{"compound": "MgCdSi2As4", "space_group": "I-4, #82", "system": "gap: own", "method": "r2SCAN with the gap of VASP's r2SCAN, with independent particles", "thickness giving an optical density (OD) of 3 at a wavelength of 193 nm [nm]": 45, "refractive index n of the film at 193 nm": 1.53, "extinction coefficient k of the film at 193 nm": 2.39}